Crystal; Space group; Functional; Result
IrNaK2H6; Fm-3m, #225; r2SCAN meta-GGA; "mean K Bader volume 19.8 Å3; mean Na Bader volume 10.2 Å3; mean Ir Bader volume 20.4 Å3; mean H Bader volume 9.8 Å3"
Zn3LaN3; P6_3/mmc, #194; r2SCAN meta-GGA; "mean La Bader volume 17.5 Å3; mean Zn Bader volume 11.5 Å3; mean N Bader volume 13.7 Å3"
YSbS; P4/nmm, #129; r2SCAN meta-GGA; "mean Y Bader volume 15.4 Å3; mean Sb Bader volume 28.1 Å3; mean S Bader volume 28.1 Å3"
CoFeCrO4; P4122; r²SCAN+U; "mean Co Bader volume 11.1 Å3; mean Fe Bader volume 7.5 Å3; mean Cr Bader volume 7.6 Å3; mean O Bader volume 12.0 Å3"
HgCu2F8; P4/mcc, #124; r2SCAN meta-GGA; "mean Cu Bader volume 9.1 Å3; mean Hg Bader volume 16.2 Å3; mean F Bader volume 13.7 Å3"
NbHfCe2N5; Cmc2_1, #36; r2SCAN meta-GGA; "mean Ce Bader volume 17.2 Å3; mean Hf Bader volume 10.9 Å3; mean Nb Bader volume 10.8 Å3; mean N Bader volume 13.6 Å3"
Al6ZrHf; I4mm, #107; r2SCAN meta-GGA; "mean Hf Bader volume 17.1 Å3; mean Zr Bader volume 16.5 Å3; mean Al Bader volume 17.1 Å3"
FeScSi2; Pbam, #55; r2SCAN meta-GGA; "mean Sc Bader volume 10.3 Å3; mean Fe Bader volume 12.6 Å3; mean Si Bader volume 16.9 Å3"
NiFe; C2/m, #12; r2SCAN meta-GGA; "mean Fe Bader volume 10.8 Å3; mean Ni Bader volume 11.6 Å3"
GaIn2Pt2; Immm, #71; r2SCAN meta-GGA; "mean Pt Bader volume 21.8 Å3; mean In Bader volume 18.0 Å3; mean Ga Bader volume 13.7 Å3"
Ni2Hf3Ge3; Cmcm, #63; r2SCAN meta-GGA; "mean Hf Bader volume 14.8 Å3; mean Ni Bader volume 13.8 Å3; mean Ge Bader volume 18.4 Å3"
Ti2HfP; Cmcm, #63; r2SCAN meta-GGA; "mean Hf Bader volume 18.2 Å3; mean Ti Bader volume 13.4 Å3; mean P Bader volume 21.2 Å3"
L12 Pd3Ti; -; r2SCAN meta-GGA; "mean Ti Bader volume 9.6 Å3; mean Pd Bader volume 16.5 Å3"
IrNiYLa; Amm2, #38; r2SCAN meta-GGA; "mean La Bader volume 22.6 Å3; mean Y Bader volume 16.1 Å3; mean Ni Bader volume 20.8 Å3; mean Ir Bader volume 28.8 Å3"
SnNb2Ta; P4/mmm, #123; r2SCAN meta-GGA; "mean Ta Bader volume 18.6 Å3; mean Nb Bader volume 17.2 Å3; mean Sn Bader volume 22.1 Å3"
ZnIr3; Imm2, #44; r2SCAN meta-GGA; "mean Ir Bader volume 15.5 Å3; mean Zn Bader volume 9.7 Å3"
Al4Pt3RhLa2; P-4m2, #115; r2SCAN meta-GGA; "mean La Bader volume 21.0 Å3; mean Rh Bader volume 24.1 Å3; mean Pt Bader volume 32.1 Å3; mean Al Bader volume 7.5 Å3"
C16H20FeN14S2; P-1, #2; r²SCAN+rVV10; "mean Fe Bader volume 8.0 Å3; mean C Bader volume 8.7 Å3; mean N Bader volume 12.8 Å3; mean H Bader volume 6.0 Å3; mean S Bader volume 33.2 Å3"
RhCaSr2; Cmcm, #63; r²SCAN+rVV10; "mean Sr Bader volume 27.2 Å3; mean Ca Bader volume 30.7 Å3; mean Rh Bader volume 52.4 Å3"
YLi3Se3; R-3, #148; r2SCAN meta-GGA; "mean Li Bader volume 3.8 Å3; mean Y Bader volume 15.2 Å3; mean Se Bader volume 42.4 Å3"
AlZn5Cu6; Cmmm, #65; r2SCAN meta-GGA; "mean Cu Bader volume 13.5 Å3; mean Zn Bader volume 12.2 Å3; mean Al Bader volume 7.9 Å3"
Ga6IrBa2; P-3m1, #164; r2SCAN meta-GGA; "mean Ba Bader volume 27.0 Å3; mean Ir Bader volume 26.4 Å3; mean Ga Bader volume 22.4 Å3"
Nb4Hf2C3P3; C2/c, #15; r2SCAN meta-GGA; "mean Hf Bader volume 11.7 Å3; mean Nb Bader volume 12.4 Å3; mean C Bader volume 12.6 Å3; mean P Bader volume 19.4 Å3"
ZrHfBiO6; Cmm2, #35; r2SCAN meta-GGA; "mean Bi Bader volume 14.9 Å3; mean Hf Bader volume 10.2 Å3; mean Zr Bader volume 10.3 Å3; mean O Bader volume 14.4 Å3"
Pt5Mg2Ge; Pbam, #55; r2SCAN meta-GGA; "mean Mg Bader volume 4.9 Å3; mean Pt Bader volume 19.6 Å3; mean Ge Bader volume 12.5 Å3"
Cu2CdSnTe4; I-42m; r²SCAN+rVV10; "mean Cu Bader volume 17.2 Å3; mean Cd Bader volume 24.2 Å3; mean Sn Bader volume 26.6 Å3; mean Te Bader volume 38.2 Å3"
Na3Cr3TiSe8; R-3m; r2SCAN meta-GGA; "mean Na Bader volume 9.6 Å3; mean Cr Bader volume 10.7 Å3; mean Ti Bader volume 9.7 Å3; mean Se Bader volume 32.1 Å3"
Al2Ti3Hf3; Pmmm, #47; r2SCAN meta-GGA; "mean Hf Bader volume 20.2 Å3; mean Ti Bader volume 14.5 Å3; mean Al Bader volume 21.9 Å3"
BaPdH2Cl8; P-1; r²SCAN+rVV10; "mean Ba Bader volume 26.6 Å3; mean Pd Bader volume 12.5 Å3; mean H Bader volume 3.1 Å3; mean Cl Bader volume 27.1 Å3"
AgBaPoF; P4/nmm, #129; r²SCAN+rVV10; "mean Ba Bader volume 25.6 Å3; mean Ag Bader volume 22.7 Å3; mean Po Bader volume 39.2 Å3; mean F Bader volume 14.9 Å3"
ZnTbPO; R-3m, #166; r2SCAN meta-GGA; "mean Tb Bader volume 15.0 Å3; mean Zn Bader volume 12.9 Å3; mean P Bader volume 24.0 Å3; mean O Bader volume 14.2 Å3"
cementite-type Co3C; -; r2SCAN meta-GGA; "mean Co Bader volume 9.4 Å3; mean C Bader volume 7.8 Å3"